* P63mc CdS(10-10) on Fd-3m Ge(111): r2SCAN+rVV10 with HSE06 band edges valence-band offset (CdS minus Ge) -2.07 eV, conduction-band offset (CdS minus Ge) -0.546 eV; vs expt.: the interface of Ge with CdS: valence band offset = 1.75 eV (in size, amorphous Ge on cleaved CdS, photoemission), conduction band offset = 0 eV (in size, amorphous Ge on cleaved CdS, photoemission)
* CuZn3 in No. 194: r2SCAN meta-GGA formation enthalpy -0.1 eV per atom; vs expt.: CuZn3 (phase not stated): formation enthalpy = -33.5 kJ/mol, or -0.0867 eV/atom (298 K)